DFT results

optB88-vdW//r2SCAN+rVV10 gives an inhibitor layer of aniline (bound by aniline + OH* → C6H6N* + H2O) on amorphous InGaZnO$_{4}$ surface bearing 6.9 OH groups per nm² (in-plane cell area 1.16 nm²) (remark: r2SCAN+rVV10 missed its lab check on layers' densities and losses; one patch of a glass that a learned potential made; sensitive to the site; the slab has a lower form) a mean reaction energy of the molecules added between 0 and 0.9 per nm² of -0.41 eV, a mean reaction energy of the molecules added between 0.9 and 1.7 per nm² of -0.19 eV, a mean reaction energy of the molecules added between 1.7 and 2.6 per nm² of -0.27 eV, a mean reaction energy of the molecules added between 2.6 and 3.4 per nm² of -0.07 eV, a mean reaction energy of the molecules added between 3.4 and 4.3 per nm² of 0.07 eV and a mean reaction energy of the molecules added between 4.3 and 5.2 per nm² of 0.59 eV.
HSE06 ΔSCF on r2SCAN+rVV10 geometries gives a C atom (in C5H13O2Si; bonded to 3 H and C) of the adsorbed product of the step O-H* + Si(nPr)(OMe)3 → O-Si(nPr)(OMe)2* + MeOH on amorphous SiO2 with 4.1 OH per nm² (coverage 0.69 per nm²) (remark: not checked against measurements; one small patch, and a learned potential made the glass; the surface is metastable, as it has a lower form; the product may have lower forms) a core-level C 1s binding-energy shift (relative to C bonded to 3 H and C in gaseous Si(nPr)(OMe)3) of 0.28 eV.
transition-state theory on optB88-vdW//r2SCAN+rVV10 gives the reaction [C4H7O]* + Ru(tmm)(CO)3 → [C4H7O]Ru(tmm)(CO)2* + CO (Ru(tmm)(CO)3 = tricarbonyl(trimethylenemethane)ruthenium) at a full inhibitor layer of butanal (bound by butanal → C4H7O* + ½ H2; 3.8 per nm²), less one molecule per cell, on bare Ru(0001) (1.57 nm² cell, gas at 10 Pa) (remark: not checked against measurements; the separated products may be too high; with estimated vibrations) a k$_{B}$ T² d ln k$_{des}$/dT for the gaseous product at 250 °C of 1.19 eV and a log10 k$_{des}$ (k$_{des}$ in s⁻¹) for the gaseous product at 250 °C of 3.2.